Computed values

amorphous Si2N2O with 1.7 NH2, 3.4 OH and 3.4 NH per nm², reaction N-H* + Ge2H6 → N-GeH3* + GeH4, 1.18 nm² cell | optB88-vdW//r2SCAN+rVV10 (remark: not checked against measurements; its edge-sharing tetrahedra may be unusually reactive; one patch of a glass that a learned potential made; the slab has a lower form) | energy change of reaction from isolated reactants to adsorbed products: -0.25 eV | ΔE, separated reactants → separated products: 0.13 eV | by-product desorption energy: 0.38 eV
pristine Cu(111), reaction RuO4 → RuO3* + O* at a full inhibitor layer of benzotriazole (bound by benzotriazole → C6H4N3* + ½ H2; 4.7 per nm²), less one molecule per cell,, supercell area of 1.48 nm² | optB88-vdW//r2SCAN+rVV10 (remark: not checked against measurements; the inhibitors move aside, over an unknown barrier) | energy change of reaction from isolated reactants to adsorbed products: -1.42 eV